Calculated properties

Q: What does r²SCAN+D3(BJ)-ATM give for BaGeAs2O8 (C2/m) (-3% biaxial strain in the (001) plane)?
A: The energy relative to the unstrained cell is 16.25 meV/atom and the mean in-plane stress, positive in tension is -6.499 GPa.

Q: What does HSEsol give for VTa5 (P4/mmm)?
A: The volume is 17.0 Å³ per atom.

Task: estimate the PBEsol result for AlGaInN3 (P3m1) (-1% biaxial strain in the (11-20) plane).
Answer: volume 12.2 Å³ per atom

Q: What does r2SCAN give for Ga6InAs4Sb3 (Cm) (remark: doubtful: the gap is so narrow that the bands may be crossed or inverted)?
A: The theoretical band gap is 0.05 eV.

Task: estimate the SevenNet-0 (machine-learned potential) result for Ti4NiAg (Cmmm).
Answer: lowest optical phonon at the zone centre (negative if imaginary) 48.11 cm⁻¹

When InV3 (Pm-3n) is measured, the band gap is 0 eV (A15, a metal, no gap).
Task: estimate the WC result for InV3 (Pm-3n).
Answer: theoretical band gap 0.00 eV

Task: estimate the r2SCAN result for Mo2WV2 (R-3m).
Answer: resistivity times mean free path, ρλ (along c) 9.716 10⁻¹⁶ Ω m²

Task: estimate the PET-OMat-S (machine-learned potential) result for nickel(II) stannate (NiSnO3) (R-3).
Answer: volume 11.5 Å³ per atom

Q: What does PBEsol give for Zr3C (Immm) (on the lattice of Ti3C)?
A: The density of states within about 0.2 eV of the Fermi level is 0.759 states/eV per atom, the mean Fermi velocity is 3.765 10⁵ m/s, the Drude plasma energy (mean over directions) is 5.126 eV and the resistivity times mean free path, ρλ (mean over directions) is 9.071 10⁻¹⁶ Ω m².

Task: estimate the HSE03 result for Cd3HgSe2STe (Cm).
Answer: theoretical band gap 0.67 eV

Task: estimate the rVV10 result for BiSb3S6 (Pm).
Answer: volume 26.0 Å³ per atom

Q: What does r2SCAN give for Ba5AsP7 (Cm) (on the lattice of Ca5AsP7)?
A: The lowest optical phonon at the zone centre (negative if imaginary) is -27.16 cm⁻¹.